Simulation summary

Calculations on an O atom (bonded to 2 Ga and 1 Zn; 2.55 Å from the defect) at an O vacancy with one H 2.3 Å away (charge -1; as H on metal; the missing O was bonded to 2 Ga and 1 Zn; the metals nearest to the vacant site are Zn at 1.2 Å, Ga at 1.7 Å, Ga at 2.5 Å, Ga at 3.0 Å and Ga at 3.1 Å) in amorphous Ga-Zn oxide (Ga:Zn = 2:1) with LAK on r2SCAN geometries (remark: such values missed their lab check; a learned potential made the glass; metals trap two of the electrons) yield a ¹⁷O quadrupole coupling constant (C_Q) of 5.05 MHz.
With r2SCAN+rVV10, we obtain for rearranged bare β-Si$_{3}$N$_{4}$(0001) after HF adsorption to a coverage of 2.7 nm⁻² (1.50 nm² cell) (remark: a rebuilt layer, which a real surface needn't reach; from a provisional projection) a ⟨ICOHP⟩ of intact Si–N back bonds, before modification, surface Si sites taking up 1 added F of -8.61 eV and a mean ICOHP per intact Si–N back bond in the modified surface, surface Si carrying 1 added F of -8.09 eV.
Calculations on Co on Al's site in wurtzite AlN [P63mc] (charge -1, spin 3/2, about C3v symmetry, nucleus: Al with 4 N at 1.89 Å, 4.99 Å from the atom with the most spin) with r2SCAN on HSE06 geometries (remark: the isotropic part lacks core polarization) yield a ²⁷Al Fermi contact coupling A$_{iso}$ of 1.39 MHz and an axial part b of the aluminum-27 hyperfine interaction (A∥ = A$_{iso}$ + 2b) of 0.27 MHz.
With LAK on r2SCAN geometries, we obtain for an O atom (of a hydroxyl; neighbours Zn at 1.97 Å (which has 4 O), Zn at 1.98 Å (4 O), Zn at 2.46 Å (5 O); H at 0.971 Å; 0.97 Å from the defect) at interstitial H (charge +1; as a hydroxyl; nearest metals Zn at 2.3 Å, Zn at 2.3 Å, Zn at 2.5 Å, Zn at 2.6 Å and Zn at 2.6 Å) in amorphous ternary oxide containing gallium and zinc in a mole ratio of 1 to 5 (remark: such values missed their lab check; a learned potential made the glass) a ¹⁷O quadrupole coupling constant (C_Q) of -6.24 MHz and an electric-field-gradient (EFG) asymmetry η of 0.72.
Calculations on solid Na3(C7H18NSi)3 (C7H18NSi has SMILES CC(C)(C)[N-][Si](C)(C)C) (molecular crystal, space group P-1, 2 formula units per primitive cell, an ordered model of a disordered crystal) with rev-vdW-DF2 yield a density ρ of 1.068 g/cm^3.
With rev-vdW-DF2, we obtain for the bond-breaking step IrH(CO)$_{4}$* → Ir(CO)$_{4}$* + hydrogen adatom on iridium (111) with a preadsorbed NH density of 5.8 nm⁻² (1.03 nm² cell) (remark: the layer rearranges into a higher form than its reference, and a lower one may exist) an Ir–H distance in the transition state, breaking bond of 2.54 angstrom, a ν‡ (magnitude of the imaginary frequency, fixed slab) of 335 cm^-1, a net adsorbate charge at the transition state from Bader analysis of -0.46 e and a zero-point energy contribution to the forward activation barrier of -0.05 eV.
With rev-vdW-DF2, we obtain for monolayer WS$_{2}$ on bilayer MoS$_{2}$ with the bottom-to-top stacking sequence AbA BaB AcA (sites lettered from the bottom, anions in capitals, strained to a common lattice) (remark: not checked against measurements; this method probably binds layers somewhat too strongly) a binding energy per pair of adjacent layers of 22.62 meV/Å².
Calculations on HCl dissociation (HCl* → Cl* + H*) on Al/Co-terminated CoAl(110) carrying 7.7 preadsorbed Cl per square nanometre (0.91 nm² cell) with harmonic transition-state theory on optB88-vdW//rev-vdW-DF2 (remark: the same calculation in rev-vdW-DF2 missed its lab check on clean surfaces' barriers; the saddle is mainly another motion than the bond's breaking) yield a log10 k$_{f}$(200 °C) in s⁻¹ of 9.2, a log10 k$_{f}$(300 °C) in s⁻¹ of 9.7, a log10 k$_{f}$(400 °C) in s⁻¹ of 10.0 and a 300 °C reverse rate constant per site at unit coverages, log10(k/s⁻¹) of 1.2.